Calculated properties

Formula & Case & Functional & Elastic strain energy [meV atom⁻¹] & avg. in-plane σ_2D (tension > 0) [N/m] \\
\hline
GeS & sheet, -1.5% biaxial strain in its plane & MACE-MPA-0 (machine-learned potential) & 3.022 & -0.849 \\